compound, space group, method, result
Zn3Rb2Te4, "C222, no. 21", r²SCAN, high-frequency dielectric constant ε_∞ 5.88
AlNa2BS4, "I-4, no. 82", r²SCAN, high-frequency dielectric constant ε_∞ 4.28
CsSb4O6I, "P6/mmm, no. 191", r²SCAN, high-frequency dielectric constant ε_∞ 4.10
NaOH, Pbcm, HSE06, high-frequency dielectric constant ε_∞ 2.24; min ω_opt(Γ) 96 cm-1; highest Γ-point phonon frequency including LO–TO splitting 3808 cm-1
ReVO6, "P1, no. 1", r²SCAN, high-frequency dielectric constant ε_∞ 6.53; minimum optical vibrational frequency 135 cm-1; highest Γ-point phonon frequency including LO–TO splitting 1065 cm-1; refractive index for light polarised along the slowest principal axis 2.84; maximum principal value of the vanadium Born effective charge tensor 9.18 e
GeI2, "Pnma, no. 62", r²SCAN, high-frequency dielectric constant ε_∞ 7.51
HgAs2O6, "P-31m, no. 162", r²SCAN, high-frequency dielectric constant ε_∞ 4.35; min ω_opt(Γ) 97 cm-1; highest Γ-point phonon frequency including LO–TO splitting 752 cm-1
double perovskite MgLa2GeO6, -, r²SCAN, high-frequency dielectric constant ε_∞ 4.38; min ω_opt(Γ) 43 cm-1; highest Γ-point phonon frequency including LO–TO splitting 725 cm-1; average frequency of the IR-active modes 165 cm-1
NbYO4, "I41/amd, no. 141", HSE06, high-frequency dielectric constant ε_∞ 3.58; min ω_opt(Γ) 100 cm-1; highest Γ-point phonon frequency including LO–TO splitting 924 cm-1
In2CdTe4, "I4/m, no. 87", r²SCAN, high-frequency dielectric constant ε_∞ 9.10
GaNaO2, "R-3m, no. 166", r²SCAN, high-frequency dielectric constant ε_∞ 3.30; min ω_opt(Γ) 174 cm-1; highest Γ-point phonon frequency including LO–TO splitting 627 cm-1
TaOF3, "Cmcm, no. 63", r²SCAN, high-frequency dielectric constant ε_∞ 3.11
CuNa5O2Te, "P4/mmm, no. 123", r²SCAN, high-frequency dielectric constant ε_∞ 3.60; minimum optical vibrational frequency 96 cm-1; highest Γ-point phonon frequency including LO–TO splitting 701 cm-1; frequency ω for in-phase motion of sodium and its periodic copies 181 cm-1
AlCdCl4, "C2/m, no. 12", r²SCAN, high-frequency dielectric constant ε_∞ 2.93
Tl3AsO4, "P63, no. 173", r²SCAN, high-frequency dielectric constant ε_∞ 4.76
α-NaFeO2-type BiKS2, -, r²SCAN, high-frequency dielectric constant ε_∞ 6.91; min ω_opt(Γ) 61 cm-1; highest Γ-point phonon frequency including LO–TO splitting 271 cm-1; lowest polar phonon frequency 61 cm-1; static birefringence Δn(0) 5.34
CdNaF3, "R3c, no. 161", r²SCAN, high-frequency dielectric constant ε_∞ 2.19; min ω_opt(Γ) 120 cm-1; highest Γ-point phonon frequency including LO–TO splitting 451 cm-1
AuKTe, "Pmma, no. 51", r²SCAN, high-frequency dielectric constant ε_∞ 5.17; min ω_opt(Γ) 23 cm-1; highest Γ-point phonon frequency including LO–TO splitting 200 cm-1
jalpaite CuAg3S2, -, r²SCAN, high-frequency dielectric constant ε_∞ 9.86; min ω_opt(Γ) -25 cm-1; highest Γ-point phonon frequency including LO–TO splitting 380 cm-1
BaGe2, Pnma, r²SCAN, high-frequency dielectric constant ε_∞ 12.02
VCsTeO6, "C2, no. 5", r²SCAN, high-frequency dielectric constant ε_∞ 4.69; minimum optical vibrational frequency 53 cm-1; highest Γ-point phonon frequency including LO–TO splitting 962 cm-1; maximum principal value of the vanadium Born effective charge tensor 9.26 e; refractive index for light polarised along the slowest principal axis 2.25
HfCsF5, "C2/m, no. 12", r²SCAN, high-frequency dielectric constant ε_∞ 2.19; min ω_opt(Γ) 49 cm-1; highest Γ-point phonon frequency including LO–TO splitting 605 cm-1
TaNaN2, "R-3m, no. 166", r²SCAN, high-frequency dielectric constant ε_∞ 7.75; min ω_opt(Γ) -57 cm-1; highest Γ-point phonon frequency including LO–TO splitting 679 cm-1
ThCuTlSe3, "Cmcm, no. 63", r²SCAN, high-frequency dielectric constant ε_∞ 7.75
VO2F, "Pnma, no. 62", r²SCAN, high-frequency dielectric constant ε_∞ 4.10
HgAsO3, "P-31m, no. 162", HSE06, high-frequency dielectric constant ε_∞ 3.87; min ω_opt(Γ) 29 cm-1; highest Γ-point phonon frequency including LO–TO splitting 782 cm-1
ZnAuC3N3, "Aem2, no. 39", r²SCAN, high-frequency dielectric constant ε_∞ 2.81; min ω_opt(Γ) -21 cm-1; highest Γ-point phonon frequency including LO–TO splitting 2285 cm-1
Au2SrO4, "I41/a, no. 88", r²SCAN, high-frequency dielectric constant ε_∞ 5.84; min ω_opt(Γ) 104 cm-1; highest Γ-point phonon frequency including LO–TO splitting 674 cm-1; total width Δω of the hyperbolic spectral ranges 69 cm-1; lowest polar phonon frequency 107 cm-1
SnRb2Cl4, "C2/m, no. 12", r²SCAN, high-frequency dielectric constant ε_∞ 3.21
Pb2Li2Te3, "R-3m, no. 166", r²SCAN, high-frequency dielectric constant ε_∞ 11.53; min ω_opt(Γ) 39 cm-1; highest Γ-point phonon frequency including LO–TO splitting 324 cm-1; average frequency of the IR-active modes 43 cm-1
K3V3O14As2, "P31m, no. 157", r²SCAN, high-frequency dielectric constant ε_∞ 3.58; minimum optical vibrational frequency -25 cm-1; highest Γ-point phonon frequency including LO–TO splitting 1058 cm-1; Pekar factor 1/ε_∞ − 1/ε_0 0.207
alpha-ZrNBr, -, r²SCAN, high-frequency dielectric constant ε_∞ 5.27